First-principles data

Q: What does r2SCAN on HSE06 geometries give for a germanium dopant on a nitrogen site (Ge(N)) in wurtzite GaN (charge +2, spin 3/2, about C3v symmetry, nucleus: Ga with 4 N at 1.95 to 1.96 Å, 3.31 Å from the atom with the most spin)?
A: The ⁶⁹Ga quadrupole coupling constant is -3.79 MHz and the N↑ − N↓ in the atom's Voronoi cell is 0.000 electrons.